Simulation summary

Within DSH, W3MoS2Te6 [Pmm2] is found to have a theoretical width of the largest electronic gap close to E_F of 0.686 eV and a theoretical E_LUMO − E_HOMO of 0.686 eV.